| Crystal | Case | Functional | Remark | Result |
|---|---|---|---|---|
| amorphous SiO2 surface with an OH density of 4.1 nm⁻² | trimethylaluminium adsorbed on a full inhibitor layer of (dimethylamino)trimethylsilane (bound by SiMe3(NMe2) + H* → SiC3H9* + C2H7N; 2.8 per nm²), 1.45 nm² cell | transition-state theory on optB88-vdW//r²SCAN+rVV10 | not checked against measurements; one patch of a glass that a learned potential made; the slab has a lower form; with estimated vibrations | Arrhenius activation energy of molecular desorption (250 °C) 0.56 eV; log10 of the rate constant of molecular desorption in s⁻¹ (150 °C) 9.1; log10 of the rate constant of molecular desorption in s⁻¹ (250 °C) 10.4; log10 of the rate constant of molecular desorption in s⁻¹ (350 °C) 11.3 |
| bare W(110) | tetrakis(tert-butoxo)hafnium adsorbed on a full inhibitor layer of (dimethylamino)trimethylsilane (bound by SiMe3(NMe2) → SiC5H14N* + ½ H2; 2.0 per nm²), less one molecule per cell,, 1.48 nm² cell | transition-state theory on r²SCAN+rVV10 | not checked against measurements; with estimated vibrations | Arrhenius activation energy of molecular desorption (250 °C) 1.21 eV; log10 of the prefactor of molecular desorption in s⁻¹ (250 °C) 20.8; log10 of the rate constant of molecular desorption in s⁻¹ (150 °C) 6.3; log10 of the rate constant of molecular desorption in s⁻¹ (250 °C) 9.1; log10 of the rate constant of molecular desorption in s⁻¹ (350 °C) 11.0 |
| chlorinated monoclinic HfO2(-111) surface with 2.3 terminal and 6.9 bridging Cl atoms per nm² | HfCl4 adsorbed, 1.31 nm² cell | transition-state theory on ωB97M-V//r²SCAN+rVV10 | not checked against measurements; includes the strain of a crowded layer | Arrhenius activation energy of molecular desorption (250 °C) 0.52 eV; log10 of the rate constant of molecular desorption in s⁻¹ (150 °C) 10.1; log10 of the rate constant of molecular desorption in s⁻¹ (250 °C) 11.3; log10 of the rate constant of molecular desorption in s⁻¹ (350 °C) 12.1; log10 of the rate constant of molecular desorption in s⁻¹ (450 °C) 12.6 |
| amorphous Si3N4 with 4.3 NH2 and 4.3 NH per 100 Å² of surface | H2O adsorbed on a full inhibitor layer of benzotriazole (bound by benzotriazole + NH2* → C6H4N3* + NH3; 3.4 per nm²), 1.16 nm² cell | transition-state theory on r²SCAN+rVV10 | this method missed its lab check on layers' densities and losses; one patch of a glass that a learned potential made; the slab has a lower form | Arrhenius activation energy of molecular desorption (250 °C) 0.53 eV; log10 of the prefactor of molecular desorption in s⁻¹ (250 °C) 15.7; log10 of the rate constant of molecular desorption in s⁻¹ (150 °C) 9.3; log10 of the rate constant of molecular desorption in s⁻¹ (250 °C) 10.6; log10 of the rate constant of molecular desorption in s⁻¹ (350 °C) 11.4; log10 of the rate constant of molecular desorption in s⁻¹ (450 °C) 12.0 |
| bare Ru(0001) | HfI4 adsorbed on a full inhibitor layer of acetylacetone (enol) (bound by Hacac → C5H7O2* + ½ H2; 2.5 per nm²), less one molecule per cell,, 1.57 nm² cell | transition-state theory on optB88-vdW//r²SCAN+rVV10 | not checked against measurements; with estimated vibrations | Arrhenius activation energy of molecular desorption (250 °C) 1.83 eV; log10 of the rate constant of molecular desorption in s⁻¹ (150 °C) -3.3; log10 of the rate constant of molecular desorption in s⁻¹ (250 °C) 0.9; log10 of the rate constant of molecular desorption in s⁻¹ (350 °C) 3.7 |
| amorphous WO3 with 4.1 OH per nm² (a model of tungsten's native oxide) | (cyclopentadienyl)trimethoxohafnium adsorbed, 1.46 nm² cell | transition-state theory on optB88-vdW//r²SCAN+rVV10 | not checked against measurements; a structure isn't fully relaxed; one patch of a glass that a learned potential made; the adsorbed molecule has a nearly broken bond | Arrhenius activation energy of molecular desorption (250 °C) 1.87 eV; log10 of the rate constant of molecular desorption in s⁻¹ (150 °C) 0.5; log10 of the rate constant of molecular desorption in s⁻¹ (250 °C) 4.8; log10 of the rate constant of molecular desorption in s⁻¹ (350 °C) 7.7; log10 of the rate constant of molecular desorption in s⁻¹ (450 °C) 9.7 |
| amorphous Ta2O5 with 4.7 OH per nm² | MoO2Cl2 adsorbed, 1.27 nm² cell | transition-state theory on ωB97M-V//r²SCAN+rVV10 | not checked against measurements; includes a surface proton's move; one patch of a glass that a learned potential made; the slab has a lower form | Arrhenius activation energy of molecular desorption (250 °C) 1.54 eV; log10 of the rate constant of molecular desorption in s⁻¹ (150 °C) 0.3; log10 of the rate constant of molecular desorption in s⁻¹ (250 °C) 3.8; log10 of the rate constant of molecular desorption in s⁻¹ (350 °C) 6.2; log10 of the rate constant of molecular desorption in s⁻¹ (450 °C) 7.9 |
| amorphous TiO2 surface with an OH density of 4.1 nm⁻² | tricarbonyl(trimethylenemethane)ruthenium adsorbed on a full inhibitor layer of pyridine (bound by pyridine + H* → C5H6N*; 1.4 per nm²), 1.46 nm² cell | transition-state theory on ωB97M-V//r²SCAN+rVV10 | not checked against measurements; one patch of a glass that a learned potential made; the reference layer relaxed to a lower form; with estimated vibrations | Arrhenius activation energy of molecular desorption (250 °C) 0.67 eV; log10 of the rate constant of molecular desorption in s⁻¹ (150 °C) 9.5; log10 of the rate constant of molecular desorption in s⁻¹ (250 °C) 11.1; log10 of the rate constant of molecular desorption in s⁻¹ (350 °C) 12.1 |
| TiN (100), bare | pivalic acid adsorbed, 1.16 nm² cell | transition-state theory on optB88-vdW//r²SCAN+rVV10 | not checked against measurements | Arrhenius activation energy of molecular desorption (250 °C) 1.23 eV; log10 of the rate constant of molecular desorption in s⁻¹ (150 °C) 3.2; log10 of the rate constant of molecular desorption in s⁻¹ (250 °C) 6.0; log10 of the rate constant of molecular desorption in s⁻¹ (350 °C) 7.9; log10 of the rate constant of molecular desorption in s⁻¹ (450 °C) 9.2 |
| hydroxylated monoclinic ZrO2(-111) with 4.5 bridging OH nm⁻² | bis(ethylcyclopentadienyl)ruthenium adsorbed on a full inhibitor layer of butylphosphonic acid (bound by BuPO3H2 + OH* → PC4H10O3* + H2O; 4.5 per nm²), 1.33 nm² cell | transition-state theory on ωB97M-V//r²SCAN+rVV10 | not checked against measurements; the reference layer relaxed to a lower form; with estimated vibrations | Arrhenius activation energy of molecular desorption (250 °C) 0.86 eV; log10 of the rate constant of molecular desorption in s⁻¹ (150 °C) 7.9; log10 of the rate constant of molecular desorption in s⁻¹ (250 °C) 9.9; log10 of the rate constant of molecular desorption in s⁻¹ (350 °C) 11.2 |
| bare Mo(110) | MoCl5 adsorbed on a full inhibitor layer of HCOOH (bound by HCOOH → CHO2* + ½ H2; 7.2 per nm²), 1.54 nm² cell | transition-state theory on r²SCAN+rVV10 | not checked against measurements; each molecule is taken to wait as the bound ion; the adsorbed precursor is ionized, so this holds only at about one per cell; with estimated vibrations | Arrhenius activation energy of molecular desorption (400 °C) 1.64 eV; log10 of the prefactor of molecular desorption in s⁻¹ (400 °C) 16.8; log10 of the rate constant of molecular desorption in s⁻¹ (250 °C) 1.0; log10 of the rate constant of molecular desorption in s⁻¹ (400 °C) 4.5; log10 of the rate constant of molecular desorption in s⁻¹ (550 °C) 6.8 |
| amorphous Si2N2O (1.7 NH2/nm², 3.4 OH/nm², 3.4 NH/nm²) | (cyclopentadienyl)tris(dimethylamido)hafnium adsorbed, 1.18 nm² cell | transition-state theory on optB88-vdW//r²SCAN+rVV10 | not checked against measurements; one patch of a glass that a learned potential made; the slab has a lower form | Arrhenius activation energy of molecular desorption (250 °C) 1.05 eV; log10 of the rate constant of molecular desorption in s⁻¹ (150 °C) 7.0; log10 of the rate constant of molecular desorption in s⁻¹ (250 °C) 9.4; log10 of the rate constant of molecular desorption in s⁻¹ (350 °C) 11.0; log10 of the rate constant of molecular desorption in s⁻¹ (450 °C) 12.1 |